Calculated properties

[PBEsol] VSi2 in #180, Cu_Si (remark: not checked against measurements): formation energy relative to that of Cu's most stable site (extreme V-rich limit, where a native defect costs no energy) = 0.00 eV, formation energy relative to that of Cu's most stable site (extreme Si-rich limit, where a native defect costs no energy) = 2.53 eV, formation energy relative to that of Cu's most stable site (chemical potentials midway between their two extremes) = 0.00 eV
[PBEsol] PtSi in #62, Cu_Pt (remark: not checked against measurements; the crystal distorts easily, so it may depend on the cell): formation energy relative to that of Cu's most stable site (extreme Pt-rich limit, where a native defect costs no energy) = 1.29 eV, formation energy relative to that of Cu's most stable site (extreme Si-rich limit, where a native defect costs no energy) = 0.00 eV, formation energy relative to that of Cu's most stable site (chemical potentials midway between their two extremes) = 0.33 eV
[PBEsol] NbSi2 in #180, Cu_Nb (remark: not checked against measurements): formation energy relative to that of Cu's most stable site (extreme Nb-rich limit, where a native defect costs no energy) = 4.22 eV, formation energy relative to that of Cu's most stable site (extreme Si-rich limit, where a native defect costs no energy) = 0.00 eV, formation energy relative to that of Cu's most stable site (chemical potentials midway between their two extremes) = 0.95 eV
[PBEsol] Al3Ti in #139, Cu_Ti, D022 structure (remark: not checked against measurements): formation energy relative to that of Cu's most stable site (extreme Al-rich limit, where a native defect costs no energy) = 0.00 eV, formation energy relative to that of Cu's most stable site (extreme Ti-rich limit, where a native defect costs no energy) = 1.53 eV, formation energy relative to that of Cu's most stable site (chemical potentials midway between their two extremes) = 0.29 eV
[r2SCAN] Ni2Al3 in #164, Cu_Ni (remark: not checked against measurements): formation energy relative to that of Cu's most stable site (extreme Ni-rich limit, where a native defect costs no energy) = 0.13 eV, formation energy relative to that of Cu's most stable site (extreme Al-rich limit, where a native defect costs no energy) = 0.00 eV, formation energy relative to that of Cu's most stable site (chemical potentials midway between their two extremes) = 0.00 eV
[PBEsol] TiSi in #62, Cu_Si (remark: not checked against measurements): formation energy relative to that of Cu's most stable site (extreme Ti-rich limit, where a native defect costs no energy) = 0.00 eV, formation energy relative to that of Cu's most stable site (extreme Si-rich limit, where a native defect costs no energy) = 2.23 eV, formation energy relative to that of Cu's most stable site (chemical potentials midway between their two extremes) = 0.00 eV
[RPBE] NiSi in #62, Cu_Ni (remark: not checked against measurements): formation energy relative to that of Cu's most stable site (extreme Ni-rich limit, where a native defect costs no energy) = 1.46 eV, formation energy relative to that of Cu's most stable site (extreme Si-rich limit, where a native defect costs no energy) = 0.00 eV, formation energy relative to that of Cu's most stable site (chemical potentials midway between their two extremes) = 0.00 eV
[RPBE] Ni2Si in #62, Cu_Ni, the 4c Ni site whose nearest neighbor is Si at 2.29 Å (remark: not checked against measurements): formation energy relative to that of Cu's most stable site (extreme Ni-rich limit, where a native defect costs no energy) = 1.05 eV, formation energy relative to that of Cu's most stable site (extreme Si-rich limit, where a native defect costs no energy) = 0.12 eV, formation energy relative to that of Cu's most stable site (chemical potentials midway between their two extremes) = 0.12 eV